DFT results

Task: estimate the SCAN result for GaAl3PAs3 (Cm) (-0.8% uniaxial strain along [010]).
Answer: hole eff. mass (directional harmonic avg.) 0.238 mₑ

Q: What does PBE give for CaMg2PBi (P3m1)?
A: The hole eff. mass (directional harmonic avg.) is 0.203 mₑ.